Calculated properties

- Sc2AlN3 (P-3m1): rSCAN theoretical band gap E_g 0.74 eV